compound; symmetry; case; functional; electronic DOS in a window of about ±0.2 eV centered on the Fermi energy [states/eV per atom]; electron spin polarization in an energy window around EF [%]; largest single-site spin moment (m_max) [μ_B]
monoclinic CoIr₂ (100) surface; #12; thickness t = 14.0 Å; r2SCAN; 1.010; -12.70; 2.130